Calculated properties

| crystal | symmetry | system | method | remark | result | experiment |
|---|---|---|---|---|---|---|
| ordered Hf2.5Ti0.5Rh2 | P4/mmm | (101) slab, 9.6 Å film | HSEsol | - | density of states within about 0.2 eV of the Fermi level 0.588 states/eV per atom | - |
| Pb7S5SeTe | Imm2 | neutral antisite Te on the Pb sublattice (Te_Pb) (site 7 of 7), 28-atom cell, from the pure elements | SCAN | doubtful: it includes the strain energy of another functional's geometry | formation energy 2.21 eV | - |
| CdHgSTe3Zn2 | Amm2 | - | HSE | - | mean electron effective mass 0.12 electron masses | - |
| Sr2V2O7 | - | (110) film, about 12 Å thick (on the ordered crystal's own axes) | SOGGA | - | ionization potential 6.06 eV | - |
| Cs2P2Ti | Ibam | neutral H interstitial (H_i), 30-atom cell, from the pure elements | LDA | doubtful: it includes the strain energy of another functional's geometry | formation energy 0.20 eV | - |
| HfCoNi4 | F-43m | neutral Hf vacancy, 24-atom cell, from the pure elements | r²SCAN | doubtful: it includes the strain energy of another functional's geometry | formation energy 5.03 eV | - |
| rock-salt PbTe | - | Au substitutional on Pb (Au_Pb), 1 in 16 | r²SCAN | - | theoretical widest gap near the Fermi level 0.668 eV; theoretical gap between filled and empty levels 0.000 eV | undoped PbTe (Fm-3m): band gap 0.29 eV (bulk) |
| Y2Zn3Zr | P-3m1 | (10-10) slab, 4.2 Å film | r2SCAN+SOC | - | density of states within about 0.2 eV of the Fermi level 1.126 states/eV per atom | - |
| AgAu3Bi4Cs8 | C2/m | - | HSE | - | theoretical band gap 1.35 eV | - |
| C3Mg2 | Pnnm | Re substitutional on Mg (Re_Mg), 4.17% Re | r²SCAN | - | lattice constant a 5.256 Å; lattice constant b 6.427 Å; lattice constant c 3.692 Å; mean distance from the doped site to its 5 nearest neighbours 2.100 Å; change in volume per atom -0.446 % | - |
| Ga2Mg3Rh | Immm | (001) slab, 7.7 Å film | HSE | - | density of states within about 0.2 eV of the Fermi level 0.462 states/eV per atom | - |
| MnSnSe4 | P2/m | sheet, 1 layer | rVV10 | - | theoretical band gap 0.00 eV | - |
| AgCuGeSe3 | Cc | (010) slab, 12.1 Å film | r2SCAN+D3(BJ) | - | theoretical smallest direct gap 0.353 eV | - |
| ordered Hf0.125Ti0.875N | C2/m | Zr substitutional on Ti (Zr_Ti) (site 4 of 4), 1 in 21 | r²SCAN | - | density of states within about 0.4 eV of the Fermi level 0.410 states/eV per atom | - |
| Ge2Mo5V | P-4m2 | - | GGA-PBEsol | - | density of states within about 0.4 eV of the Fermi level 0.505 states/eV per atom | - |
| Ir2La2Ni | Immm | (100) slab, 6.4 Å film | BLYP | - | density of states within about 0.2 eV of the Fermi level 1.186 states/eV per atom | - |
| Au2Pd9Zn | P4/mmm | Co substitutional on Pd (Co_Pd) (site 1 of 4), 1 in 18 | HSE | - | density of states within about 0.4 eV of the Fermi level 0.543 states/eV per atom; spin polarisation near the Fermi level -23.87 %; net spin moment of the cell 4.948 μB; largest spin moment on one atom 2.516 μB | - |
| MnSe | Pmm2 | Ag substituting for Mn (7-fold site), 1 in 12 | r²SCAN | - | lattice constant a 3.759 Å; lattice constant b 11.63 Å; lattice constant c 6.488 Å; mean distance from the doped site to its 7 nearest neighbours 2.874 Å; change in volume per atom -0.675 % | - |
| CuSe2 | - | thin (10-10)-oriented layer, about 10 Å thick, with S for the outermost Se | r²SCAN | - | density of states within about 0.2 eV of the Fermi level 0.518 states/eV per atom | - |
| BaO6RhSb | P312 | Pd substitutional on Rh (Pd_Rh), 1 in 6 | GGA-PBEsol | - | net spin moment of the cell 11 μB; largest spin moment on one atom 1.000 μB | - |
| Mo2Nb3Ta3W4 | I4/mmm | - | N12 | - | formation energy -0.09 eV per atom | - |
| Al6Ba2CuPd | R-3m | neutral antisite Al on the Cu sublattice (Al_Cu), 40-atom cell, from the pure elements | LDA | doubtful: it includes the strain energy of another functional's geometry | formation energy -0.03 eV | - |
| BiNbTi6 | Amm2 | Sb substitutional on Bi (Sb_Bi), 1 in 4 | GGA-PBEsol | - | substitution energy -0.92 eV | - |
| Hf4PdCu | P4/mmm | (110) surface, 4.5 Å film | N12 | - | theoretical band gap 0.00 eV | - |
| Nb3Ta4V | P4/mmm | Mo substitutional on Nb (Mo_Nb) (14-fold site), 1 in 12 | GGA-PBEsol | - | substitution energy -0.34 eV | - |
| In4NPAs2 | P-42m | - | HSE12s | - | density of states within about 0.4 eV of the Fermi level 0.090 states/eV per atom | - |
| GdPtP | - | (11-20) film, about 10 Å thick, with Y for the outermost Gd | GGA-PBEsol | - | density of states within about 0.2 eV of the Fermi level 0.375 states/eV per atom; spin polarisation near the Fermi level -3.55 %; largest spin moment on one atom 6.782 μB | - |
| IScTe | P3m1 | neutral antisite Te on the I sublattice (Te_I), 27-atom cell | HSE06+D3(BJ) | doubtful | net spin moment of the cell 0.500 μB; largest spin moment on one atom 0.129 μB | - |
| Ge2MoSi2W | Cmmm | - | optPBE-vdW | doubtful: it includes the strain energy of another functional's geometry | energy of mixing from MoSiGe and WSiGe in the Cmmm structure 0.812 meV/atom | - |
| Ag2Al9Ti | P4/mmm | neutral missing Ag atom (V_Ag), 48-atom cell | r²SCAN | - | mean outward shift of the defect site's first shell of neighbours -0.053 Å; largest shift of a host atom 0.218 Å | - |
| AuSc | - | thin (110)-oriented layer, about 14 Å thick, with Mn for the outermost Sc | GGA-PBEsol | - | mean distance to the nearest neighbour 2.794 Å; height between the outermost atoms 11.66 Å; distance from a replaced site to the nearest atom of the rest of the film 2.812 Å | - |
| Hf2N3V | P-3m1 | neutral missing vanadium atom (Va_V), 24-atom cell | r²SCAN | - | density of states within about 0.4 eV of the Fermi level 0.295 states/eV per atom; spin polarisation near the Fermi level 30.52 %; net spin moment of the cell 5.813 μB; largest spin moment on one atom 1.678 μB | - |